free pair of neutral beryllium and oxygen atoms, zero of energy at infinitely separated atoms, lowest electronic state obtained by scalar-relativistic ωB97M-V (remark: not checked against measurements) → interatomic potential at 0.05 Å 6743.7 eV, interatomic potential at 0.07 Å 4336.8 eV, interatomic potential at 0.1 Å 2628.1 eV, interatomic potential at 0.125 Å 1872.0 eV, interatomic potential at 0.15 Å 1387.6 eV, interatomic potential at 0.2 Å 818.6 eV
free pair of neutral copper and cesium atoms, zero of energy at infinitely separated atoms, lowest electronic state obtained by scalar-relativistic PBE0 (remark: not checked against measurements) → interatomic potential at 2.4 Å -0.780 eV
free pair of neutral rhodium and bismuth atoms, zero of energy at infinitely separated atoms, lowest electronic state obtained by scalar-relativistic LDA (remark: not checked against measurements; lacks spin-orbit coupling, which matters here) → interatomic potential at 2 Å -1.722 eV, interatomic potential at 2.2 Å -3.640 eV, interatomic potential at 2.4 Å -3.871 eV
an isolated pair of neutral He and Sn atoms, lowest electronic state found, relative to the separate atoms by scalar-relativistic CCSD(T) (remark: not checked against measurements) → interatomic potential at 0.1 Å 6729.2 eV, interatomic potential at 0.125 Å 4644.8 eV, interatomic potential at 0.15 Å 3383.1 eV, interatomic potential at 0.2 Å 2013.9 eV, interatomic potential at 0.25 Å 1306.3 eV, interatomic potential at 0.3 Å 877.6 eV
an isolated pair of neutral B and Sb atoms, lowest electronic state found, relative to the separate atoms by scalar-relativistic CCSD(T) (remark: not checked against measurements) → interatomic potential at 1.5 Å 2.989 eV, interatomic potential at 1.6 Å 0.683 eV, interatomic potential at 1.8 Å -1.463 eV, interatomic potential at 2 Å -2.066 eV
an isolated pair of neutral Ti and Y atoms, lowest electronic state found, relative to the separate atoms by scalar-relativistic MP2 (remark: not checked against measurements; less sure, as one determinant describes the pair poorly) → interatomic potential at 1.8 Å 1.281 eV, interatomic potential at 2 Å 1.061 eV, interatomic potential at 2.2 Å -0.558 eV
free pair of neutral chlorine and argon atoms, zero of energy at infinitely separated atoms, lowest electronic state obtained by scalar-relativistic ωB97M-V (remark: not checked against measurements) → interatomic potential at 0.15 Å 10766.1 eV, interatomic potential at 0.2 Å 6185.1 eV, interatomic potential at 0.25 Å 3931.5 eV, interatomic potential at 0.3 Å 2723.8 eV, interatomic potential at 0.35 Å 1896.6 eV, interatomic potential at 0.4 Å 1345.9 eV
free pair of neutral calcium and lanthanum atoms, zero of energy at infinitely separated atoms, lowest electronic state obtained by scalar-relativistic CCSD(T) (remark: not checked against measurements) → interatomic potential at 0.9 Å 269.7 eV, interatomic potential at 1 Å 183.9 eV, interatomic potential at 1.1 Å 123.4 eV, interatomic potential at 1.2 Å 84.88 eV, interatomic potential at 1.3 Å 59.48 eV, interatomic potential at 1.4 Å 42.57 eV
free pair of neutral hydrogen and lead atoms, zero of energy at infinitely separated atoms, lowest electronic state obtained by scalar-relativistic PBE0 (remark: not checked against measurements; lacks spin-orbit coupling, which matters here) → interatomic potential at 0.45 Å 199.5 eV, interatomic potential at 0.5 Å 147.1 eV, interatomic potential at 0.6 Å 83.62 eV, interatomic potential at 0.7 Å 49.92 eV, interatomic potential at 0.8 Å 30.72 eV, interatomic potential at 0.9 Å 18.86 eV
free pair of neutral yttrium and molybdenum atoms, zero of energy at infinitely separated atoms, lowest electronic state obtained by scalar-relativistic MP2 (remark: not checked against measurements; far from CCSD(T), as second order isn't enough) → interatomic potential at 1.5 Å 14.33 eV, interatomic potential at 1.6 Å 6.860 eV
free pair of neutral cadmium and platinum atoms, zero of energy at infinitely separated atoms, lowest electronic state obtained by scalar-relativistic ωB97M-V (remark: not checked against measurements) → interatomic potential at 0.4 Å 8265.3 eV, interatomic potential at 0.45 Å 5741.2 eV, interatomic potential at 0.5 Å 4113.7 eV, interatomic potential at 0.6 Å 2264.1 eV, interatomic potential at 0.7 Å 1299.6 eV, interatomic potential at 0.8 Å 762.7 eV
free pair of neutral vanadium and palladium atoms, zero of energy at infinitely separated atoms, lowest electronic state obtained by scalar-relativistic r2SCAN (remark: not checked against measurements) → interatomic potential at 0.6 Å 987.4 eV, interatomic potential at 0.7 Å 545.4 eV, interatomic potential at 0.8 Å 311.4 eV